DFT results

- gas-phase abstraction reaction of HfF₄ with CH₃ to give HfF₃ and CH₃F: transition-state theory with Eckart tunneling on r²SCAN-D4//ωB97X-D3(BJ) (remark: not checked against measurements; strong spin-orbit coupling is left out) common logarithm of the high-pressure limiting rate coefficient in cm³ molecule⁻¹ s⁻¹ at 100 °C -38.7, common logarithm of the high-pressure limiting rate coefficient in cm³ molecule⁻¹ s⁻¹ at 200 °C -32.9, common logarithm of the high-pressure limiting rate coefficient in cm³ molecule⁻¹ s⁻¹ at 300 °C -29.2, common logarithm of the high-pressure limiting rate coefficient in cm³ molecule⁻¹ s⁻¹ at 400 °C -26.6
- a-In–Ga–Zn–O with cation ratio In:Ga:Zn = 5:1:6, In atom (with a share of the trapped electrons; neighbours O at 2.09, 2.12, 2.19 and 2.25 Å; nearest metal Zn at 3.02 Å; 2.27 Å from the defect) at an O vacancy (charge 0; the missing O was bonded to 2 In and 2 Zn; nearest metals Zn at 2.1 Å, In at 2.3 Å, Zn at 2.3 Å, In at 2.5 Å and Zn at 2.9 Å): HSE06 on r²SCAN geometries (remark: such values missed their lab check, which had only other elements; a learned potential made the glass; it may ionize in a larger cell) ¹¹⁵In nuclear quadrupole coupling constant (C_Q) 211 MHz, quadrupole asymmetry parameter η 0.77
- aqueous half-reaction [CrO3F]⁻ + 2 H2O + 3 H⁺ + 3 e⁻ ⇌ [CrF(OH)3(H2O)2]⁻: PBE0-D3(BJ)/SMD//B3LYP-D4 with no outer waters (remark: the same calculation in ωB97M-V/SMD missed its lab check; the method's mean absolute error on like measurements is 0.38 V) standard half-cell reduction potential versus SHE 0.96 V
- TaN in P6̄m2, unsupported 1.27-nm-thick nanosheet with (101̄0) faces, made, 10 atomic layers thick, inequivalent surfaces, Ta termination on top: PBEsol on rescaled r²SCAN geometries (remark: not checked against measurements) formation energy per atom relative to the parent bulk crystal at 0 K 0.317 eV per atom, excess energy per unit nominal surface area at 0 K 3.03 J/m2
- aqueous Si-O scission with the H₃PO₄/H₃O⁺ pair as the etchant (Si(OSiH₃)(OH)₂-OSiH₃ cluster for SiO₂), associative route in 1 M pre-associated etchant with 3 extra explicit solvent waters: ωB97M-V/SMD//B3LYP-D4 (remark: this method missed its lab check; in ωB97M-V/SMD it lies below a neighboring minimum, so is no barrier from that side) G_rel of the 3rd TS (Si-O bond-breaking step, T = 25 °C, zero at isolated reactants) 64.2 kJ/mol
- elementary step Al(CH₃)₃* → Al(CH₃)₂* + CH₃* over the Al/Co termination of CoAl(110) after deposition of 14.3 Al atoms per nm², surface cell area 0.91 nm²: harmonic transition-state theory on RPBE//rev-vdW-DF2 (remark: no saddle, as the path falls straight to the products; may be too fast, as any rise to the separated fragments isn't counted; DFT didn't follow the whole path) log10 of the reactive sticking coefficient at 300 °C -0.3
- diamond cubic Si in Fd3̄m, rhenium interstitial, total magnetic moment 1 μB for q = 0 and 2 μB for q = -1: HISS (remark: the spin is unsure) ΔQ (0/-1) 0.45 amu^½ Å, ΔR_max between charge states 0 and -1 0.02 Å
- gaseous As(SH)3, name: tris(sulfanyl)arsine: binary-encounter-Bethe (BEB) theory on Hartree-Fock orbitals with an ωB97M-V threshold (remark: not checked against measurements) total EI cross section (10 eV) 0.230 Å², total EI cross section (12 eV) 1.26 Å², total EI cross section (15 eV) 3.54 Å², total EI cross section (20 eV) 7.47 Å², total EI cross section (30 eV) 12.2 Å², total EI cross section (50 eV) 15.4 Å²
- O vacancy in the vicinity of the a-SiO₂/a-Al₂O₃ interface, d = 3.0 Å from interface 2 into a-SiO₂, local coordination 2 × Si, EF = EV (a-Al₂O₃), μ ref. O₂ molecule: HSE (remark: one site in one model; not converged with the cell's size; not checked against measurements) formation energy of the defect with charge q = +2 0.91 eV
- Fe–Cd pair (neutral atoms, isolated), lowest-energy state found, zero impact parameter, as a function of c.m. collision energy: scalar-relativistic CCSD(T) (remark: not checked against measurements) internuclear separation at closest approach for E = 3000 eV 0.4334 Å
- gas-phase reaction Hf(N(CH3)2)3Cp + Si(NH2)4 → Hf(NHSi(NH2)3)(N(CH3)2)2Cp + HN(CH3)2, second reactant: a molecular model of an amino group; surface modeled: silicon nitride: transition-state theory with Eckart tunneling on PBE0-D3(BJ)//ωB97X-D3(BJ) (remark: not checked against measurements; another of the model's groups binds in the highest saddle, which may lie too low; overstated, as the saddle lies below the reactants) common logarithm of the high-pressure limiting rate coefficient in cm³ molecule⁻¹ s⁻¹ at 100 °C -18.1, common logarithm of the high-pressure limiting rate coefficient in cm³ molecule⁻¹ s⁻¹ at 200 °C -17.9, common logarithm of the high-pressure limiting rate coefficient in cm³ molecule⁻¹ s⁻¹ at 300 °C -17.7, common logarithm of the high-pressure limiting rate coefficient in cm³ molecule⁻¹ s⁻¹ at 400 °C -17.6
- Al₃Ti thermal ALD (Ti(C₆H₆)₂/purge/Al(CH₃CH(CH₂)CH₃)3/purge) on Al-terminated Al₃Ti(110), doses: 10 Pa for 2 s then 100 Pa for 10 s, with 5 s purges: a mean-field microkinetic model on RPBE//rev-vdW-DF2 (worse than guessing on published processes) (remark: this model missed its lab check; the model has no sink for the precursor's carbon, so any that stays limits growth; no growth of Al3Ti; that may be false, as this functional puts deposition too far uphill) net areal density of Al atoms added per cycle at 400 °C 0.00 atoms/nm², net areal density of Ti atoms added per cycle at 400 °C 0.00 atoms/nm²
- Sn-on-Zn substitutional defect near the amorphous Al₂O₃/amorphous InGaZn₄O₇ heterointerface, z = 2.3 Å into amorphous InGaZn₄O₇, with z = 0 at interface 1: HSE (remark: one site in one model; shallow levels aren't counted) stable charge state across the a-InGaZn₄O₇ band gap 2 e
- an adlayer of atomic C on Mo/Si-terminated tetragonal MoSi2(110), 1.25 nm² cell: rev-vdW-DF2 (remark: not checked against measurements; the surface itself rearranges; at best metastable in rev-vdW-DF2; may be far too high, as forms that rebuild the surface were set aside) ΔEf per adsorbate at 9.6 nm^-2 vs. CH₄(g) and H₂(g), mean 2.45 eV
- bare copper(111), RuO4 adsorbed on a full inhibitor layer of acetylacetone (enol) (bound by Hacac → C5H7O2* + ½ H2; 2.7 per nm²), 1.48 nm² supercell, gas pressure 10 Pa: transition-state theory on r²SCAN+rVV10 (remark: not checked against measurements; the inhibitors move aside, over an unknown barrier; with estimated vibrations) lg θeq for molecular adsorption at 250 °C, with no reactions considered 0.0
- O vacancy in the vicinity of the a-In₃GaZn₂O₈/a-HfO₂ interface, 2.8 Å into the amorphous In3GaZn2O8 from interface 2, total charge 0, reaction: the O vacancy + H2 → 2 H on its cations: HISS + transition-state theory with a kT/h prefactor (remark: one path at one site in one model; not checked against measurements) decadic logarithm of the forward rate constant in 1/s, corrected for zero-point energy, at 125 °C 5.7, decadic logarithm of the forward rate constant in 1/s, corrected for zero-point energy, at 400 °C 8.8, log10(k_reverse [s⁻¹]) at 125 °C, incl. ZPE -1.6, log10(k_reverse [s⁻¹]) at 400 °C, incl. ZPE 4.6
- ZrCuGa in P6₃/mmc, at the r2SCAN equilibrium geometry: r²SCAN + spin-orbit coupling (remark: the lattice has imaginary phonons at 295 K in one or more functionals) G/A (ballistic) across (0001) 0.701 ×10¹⁵ S/m², G/A (ballistic) across (101̄0) 0.616 ×10¹⁵ S/m², G/A (ballistic) across (112̄0) 0.632 ×10¹⁵ S/m², G/A (ballistic) across (101̄1) 0.689 ×10¹⁵ S/m²
- slab model of the tetragonal ZrO₂ (101) surface (P42/nmc, free-standing, 3 cation layers), hkl for a 3.6 × 3.6 × 5.2 Å cell, adsorbate-free, in-plane cell optimized, areas quoted as cleaved: r²SCAN+rVV10 (remark: not checked against measurements; the film left that phase as it relaxed, and what it became depends on the search) average metal–oxygen bond distance for surface O bonded to 3 cations 2.18 Å, average q_Bader of surface O bound to 3 cations -1.34 e, average metal–oxygen bond distance for surface O bonded to 4 cations 2.18 Å, average q_Bader of surface O bound to 4 cations -1.35 e
- melt-quenched amorphous InGaZnO₄ (quench rate 3 K/ps), Zn atom (bonded to 4 O; 2.73 Å from the defect) at an O vacancy (charge 0; the missing O was bonded to 3 In and 1 Zn; nearest metals In at 1.4 Å, In at 2.0 Å, In at 2.7 Å, Zn at 2.7 Å and Ga at 3.1 Å): r²SCAN (remark: such values missed their lab check; a learned potential made the glass; it may ionize in a larger cell) nuclear quadrupole coupling constant C_Q of ⁶⁷Zn 21.2 MHz, quadrupole asymmetry parameter η 0.63
- a-In–Ga–Zn–O with cation ratio In:Ga:Zn = 4:1:1, Ga atom (neighbours O at 1.78, 1.84, 1.85 and 1.87 Å; nearest metal Zn at 2.70 Å; 2.51 Å from the defect) at interstitial H (charge 0; as H on metal; nearest metals Zn at 1.8 Å, Zn at 2.3 Å, Zn at 2.3 Å, Ga at 2.3 Å and Ga at 2.5 Å): HSE06 on r²SCAN geometries (remark: a learned potential made the glass; the structure isn't a minimum in HSE06; this method's Ga and In couplings were 30 to 70% too small in two measured radicals; the isotropic part lacks core polarization; this form is never the stable one in HSE06) isotropic average Tr(A)/3 of the ⁶⁹Ga hyperfine tensor -36.9 MHz, ⁶⁹Ga hyperfine tensor eigenvalue closest to zero -36.0 MHz, principal ⁶⁹Ga HFCC (middle in magnitude) -36.4 MHz, largest-magnitude ⁶⁹Ga A-tensor principal component -38.3 MHz
- am-SiO₂ with a surface OH concentration of 4.1 per nm², C atom (bonded to 3 H and Al) of intact adsorbed AlMeCl2, adsorbed at a surface density of 0.69 × 10¹⁴ per cm²: r²SCAN on r²SCAN+rVV10 geometries (remark: one small patch, and a learned potential made the glass; the surface is metastable, as it has a lower form) Bader charge on C in the ground state -0.76 e, atoms-in-molecules (AIM) charge on C with the core vacancy present and its charge counted -1.38 e, screening electrons gained by the adsorbate with the core hole (Bader count, which overstates charge transfer) 0.06
- gas-phase dissociation AsH(tBu) → AsH + tBu: r²SCAN-D4//ωB97X-D3(BJ) (remark: not checked against measurements) bond dissociation energy at 0 K 2.02 eV
- regular Si atom (as a self-trapping site) near the interface of monoclinic HfO2(001) on amorphous SiO2, layer: amorphous SiO₂, distance from interface 1: 0.6 Å, bonded atoms: 4 O: TASK (remark: one site in one model; a metastable level in HSE06; the carrier is trapped on other atoms nearby; the same calculation in HSE06 missed its lab check) Et − EV (+2/+1, m-HfO₂) 0.41 eV, Et − EV (+1/0, m-HfO₂) 0.34 eV, Et − EV (0/-1, m-HfO₂) 5.38 eV
- CuPd in Pm3̄m, antiphase boundary with (112) as its boundary plane, R = 1/2[111̄]: r²SCAN (remark: rough) normal displacement across the fault (positive for expansion) 0.01 Å
- non-crystalline HfO₂ on top of a single WSe₂ monolayer, Hf atom (bonded to 5 O at 2.00 to 2.08 Å and 1 Se at 3.15 Å; 1.6 Å into the amorphous HfO2 from the interface) in a stack: HSE06 ΔSCF on HSE06+D3(BJ) geometries (remark: atoms' shifts narrowly missed their lab check; one small model of the interface; the frozen core made Hf's shifts 21% too large in test molecules) ΔEB(Hf 4f) referenced to the average line position inside the a-HfO₂ layer -0.19 eV
- Ti-doped polar orthorhombic Hf₀.₅Zr₀.₅O₂ (Pca2₁) with Ti on 6.25% of cation sites, epitaxially strained to the (001) plane of the polar phase at 0% biaxial strain, in its own lowest-energy orientation, single Hf₁₅Zr₁₅Ti₂O₆₄ SQS: HSE06 on r²SCAN+rVV10 geometries (remark: not checked against measurements) calculated energy gap (counting any defect levels) 4.7 eV
- 3C-SiC (F-43m) with As on 3.7% of the C sites (1.8×10²¹ cm⁻³), periodic array of neutral dopants, at the undoped r2SCAN lattice, no spin-orbit coupling: HSE06 on r²SCAN geometries (remark: not checked against measurements) Fermi level referenced to the CBM in the charged, jellium-compensated undoped cell with as many conduction electrons 0.745 eV
- Si₀.₅Ge₀.₅(100)-(2×1):H (one H bonded to each dimer atom), band of the Ge-H stretch of GeH bonded to Ge and two Si (one mode per cell) at the reacting site after the step Si-H* + HfCl4 → Si-HfCl3* + HCl, cell area 1.2 nm²: rev-vdW-DF2 (remark: not checked against measurements; one random arrangement of the alloy; the product may have lower forms) infrared intensity per cell for polarization perpendicular to the surface 12 km/mol
- Langmuir–Hinshelwood reaction between MoO(NH)(OH)* and H* giving MoO(NH)* and H₂O* on Mo/N-terminated beta-Mo₂N(001): rev-vdW-DF2 r(Mo···O) of the scissile bond in the transition structure 3.39 Å, oxygen-hydrogen distance in the activated complex (bond being formed) 1.34 Å, abs(ν_imag) at the TS, rigid slab 1290 cm-1, net Bader charge of the adsorbate at the transition state -1.33 e, ZPVE correction to the forward barrier height -0.06 eV
- gas-phase reaction AlEt3 + NH3 → AlEt2(NH2) + C2H6: ωB97M-V//PBE0-D3(BJ) (remark: not checked against measurements) reaction enthalpy at 298 K -109.5 kJ/mol, ΔG_rxn at 298 K and 1 bar -108 kJ/mol, ΔG_rxn at 500 K and 1 bar -109 kJ/mol, ΔG_rxn at 700 K and 1 bar -110 kJ/mol
- clean (110) surface of molybdenum, C atom (in C4O4W; bonded to O and W) of the adsorbed product of the step W(CO)5* → W(CO)4* + CO* (earlier: W(CO)6 dissociates at its bond to CO), adsorbed at a surface density of 0.89 × 10¹⁴ per cm²: r²SCAN on r²SCAN+rVV10 geometries (remark: the product may have lower forms) Bader charge on C in the ground state 0.86 e, atoms-in-molecules (AIM) charge on C with the core vacancy present and its charge counted 0.18 e, screening electrons gained by the adsorbate with the core hole (Bader count, which overstates charge transfer) 0.98
- theta-Al₂O₃, vacant aluminum site, lowest-energy structure taken separately for each charge: DD-r²SCAN (remark: the supercell may bias an open shell's anisotropy; not checked against measurements) slope of defect formation energy vs. (001) biaxial tensile strain, charge state -1, Fermi level at VBM 178 meV/%, formation energy strain slope, uniaxial tension ∥ [100], q = -1, EF − E_VBM = 0 8 meV/%